DFT results

1. V$_{2}$NdRb$_{3}$O$_{8}$ (P$\bar{3}$m1, No. 164): r²SCAN (remark: 4f levels left out) E above hull 0.0 meV/atom, density ρ 4.10 g cm⁻³
2. Mn2P3O10 (P-1): r2SCAN+U shifted to the HSE06 gap theoretical absorption threshold measured from the band-gap energy 0.09 eV, threshold energy for direct absorption of 10 per micrometer 2.77 eV, α$_{direct}$ at λ = 589 nm 0.00 per μm, theoretical maximum power conversion efficiency of a 0.5 μm thick solar cell from direct absorption 10.0 %
3. IrRhP$_{6}$ (C2/m, No. 12): r²SCAN D(E$_{F}$) 0.013 per eV per atom
4. YLaTl$_{2}$Se$_{4}$ (P2/m, No. 10): r2SCAN+rVV10 shifted to the HSE06 gap static refractive index n(0) 2.70, high-frequency dielectric constant 7.28, index of refraction n for 589 nm light 2.95, long-wavelength Δn 0.059, 589 nm birefringence 0.080, threshold energy for direct absorption of 1 per micrometer 2.77 eV
5. Na3AgIn2 (Fd-3m): r²SCAN elastic modulus c$_{11}$ 41.4 GPa, elastic modulus c$_{12}$ 16.2 GPa, elastic modulus c$_{44}$ 13.4 GPa
6. SrAmVO4 (I4mm): r2SCAN+U imaginary part of the interband dielectric function at 3 eV 0.65, imaginary part of the interband dielectric function at 5 eV 2.2
7. GaNiV (P6$_{3}$/mmc, No. 194): r²SCAN shortest Ni–Ga bond length 2.39 Å, minimum V–V interatomic distance 2.58 Å
8. Pd$_{15}$Fe$_{4}$Sb (P4/mmm, No. 123): r²SCAN V/N 14.8 Å3/atom
9. Fe$_{2}$Cu$_{10}$Sb$_{4}$S$_{13}$ (I$\bar{4}$2m, No. 121): HSE theoretical smallest valence-to-conduction band separation at the same k-point 1.49 eV
10. CuAgP$_{2}$S$_{6}$ (C2/c, No. 15): r²SCAN main component V$_{zz}$ of the EFG tensor at P -3.45 ×10²¹ V/m², EFG asymmetry parameter η at the P site 0.61
11. GaCuHf (P$\bar{6}$m2, No. 187): r²SCAN spectral reflectance R(λ) at 450 nm 43 %, spectral reflectance R(λ) at 550 nm 48 %, spectral reflectance R(λ) at 633 nm 54 %, spectral reflectance R(λ) at 650 nm 55 %
12. Cu$_{2}$Bi$_{5}$Rb$_{3}$S$_{10}$ (Pnnm, No. 58): r2SCAN+rVV10 4p orbital population per Rb atom (occupied states) 6.0, normalized first moment of the occupied Rb 4p projected density of states about the VBM -11.13 eV, 6s orbital population per Bi atom (occupied states) 2.0, normalized first moment of the occupied Bi 6s projected density of states about the VBM -10.61 eV, 6p orbital population per Bi atom (occupied states) 2.2, 3d orbital population per Cu atom (occupied states) 9.8
13. KTl2SnBr6 (P21/c): r2SCAN+rVV10 3p orbital population per K atom (occupied states) 6.0, normalized first moment of the occupied K 3p projected density of states about the VBM -13.35 eV, 6s orbital population per Tl atom (occupied states) 2.0, normalized first moment of the occupied Tl 6s projected density of states about the VBM -4.34 eV, 6p orbital population per Tl atom (occupied states) 0.8, 5s orbital population per Sn atom (occupied states) 1.6
14. NpPaCs$_{2}$S$_{4}$ (P2/m, No. 10), 237Np Mössbauer spectrum: r2SCAN+rVV10 Np isomer shift δ (vs. NpAl$_{2}$) 23 mm/s
15. CrTl$_{2}$Cl$_{5}$ (P4/mmm, No. 123): r2SCAN+U+rVV10 average partial charge on thallium by Bader partitioning 0.79 e, average partial charge on chromium by Bader partitioning 1.66 e, average partial charge on chlorine by Bader partitioning -0.65 e
16. K$_{2}$HAsO$_{4}$·6H$_{2}$O (Cc, No. 9): r²SCAN elastic modulus c$_{46}$ 1.4 GPa